Computed values

crystal, symmetry, system, theory, remark, surface energy per unit area [J/m2]
orthorhombic TiNiAl, "Imma, #74", (110) surface, r²SCAN, -, 2.18
trigonal Be3TeSe2, "P3m1, #156", (01-14) surface, r²SCAN+rVV10, -, 0.61
orthorhombic Fe2As, "Amm2, #38", (120) surface, r²SCAN, -, 0.64
rhombohedral NiIr3Pt3Ag3, "R-3m, #166", (0001) surface, r²SCAN, -, 1.17
VMo2Si6, C222, (001) surface, r²SCAN, -, 2.18
tetragonal Cr2B, "I4/mcm, #140", "(332) surface, no spin", r²SCAN, -, 3.84
triclinic MgUHf22O24N16, "P1, #1", (10-1) surface, r²SCAN, -, 1.34
monoclinic Cs2PdTe2, "C2/m, #12", (010) surface, r²SCAN, -, 0.32
Mo2RuB2, P4/mbm, (210) surface, r²SCAN, -, 3.03
Mg8Ga11Sn8As27, I-4, (112) surface, r²SCAN, -, 0.66
orthorhombic ZrTcN3, "Cmcm, #63", (131) surface, r²SCAN, -, 1.26
orthorhombic ordered ZrGe0.75Si1.25, "Amm2, #38", (001) surface, r²SCAN, -, 1.43
cubic Ta3Cr3N, "Fd-3m, #227", (111) surface, r²SCAN, -, 2.64
monoclinic SiAs2O5, "P2_1, #4", (010) surface, r²SCAN, perhaps lowered by a distortion, 0.09
trigonal MnNi2CdSn, "P3m1, #156", (0001) surface, r²SCAN, -, 0.96
trigonal SrHfTeO6, "P312, #149", (0001) surface, r²SCAN, -, 0.82